First-principles data

Task: estimate the a photodiode's simulation (drift-diffusion, with HSE06's gap and carriers and r²SCAN+rVV10's spectrum) result for tetragonal CuMg₂AlTe₄ in I-4, #82 (wavelength: 355, thickness: 2000, diameter: 80, bias: 5, gap: HSE06, bands: hse06).
Answer: PD bandwidth 12.92 GHz, quantum efficiency under 355 nm illumination 100 %, product of 3 dB bandwidth and QE 12.92 GHz and photocurrent density at saturation 862.1 A/cm²

Q: What does a photodiode's simulation (drift-diffusion, with HSE06's gap and carriers and r²SCAN's spectrum) give for chalcopyrite MgGeSb₂ (wavelength: 850, thickness: 1000, diameter: 20, bias: 1, gap: HSE06, bands: hse06)?
A: The PD bandwidth is 44.42 GHz, the quantum efficiency under 850 nm illumination is 100 %, the product of 3 dB bandwidth and QE is 44.41 GHz and the photocurrent density at saturation is 3071.4 A/cm².

Q: What does a photodiode's simulation (drift-diffusion, with HSE06's gap and AMSET on r²SCAN's bands) give for tetragonal Al₂CS in I-42d, #122 (wavelength: 405, thickness: 400, diameter: 20, bias: 0.8, gap: HSE06, bands: semilocal)?
A: The PD bandwidth is 33.54 GHz, the quantum efficiency under 405 nm illumination is 0.00 %, the product of 3 dB bandwidth and QE is 0.05 GHz and the photocurrent density at saturation is 7434.3 A/cm².

Q: What does a photodiode's simulation (drift-diffusion, with HSE06's gap and AMSET on r²SCAN's bands) give for monoclinic bismuth disulfide (BiS₂) in C2/m, #12 (wavelength: 530, thickness: 500, diameter: 5, bias: 0, gap: HSE06, bands: semilocal)?
A: The PD bandwidth is 11.31 GHz, the quantum efficiency under 530 nm illumination is 100 %, the product of 3 dB bandwidth and QE is 11.25 GHz and the photocurrent density at saturation is 4666.3 A/cm².